Calculated properties

formula & space group & system & functional & remark & surface energy [J/m²] \\
\hline
(100)-oriented InCuAg₃ surface & Pnma & film thickness 7.0 Å & r2SCAN+D3(BJ)-ATM & doubtful: it includes the strain energy of another functional's geometry & 1.3 \\
RuB2 & Pmmn & (100) surface, 7.1 Å film & DFT-r2SCAN & - & 2.7 \\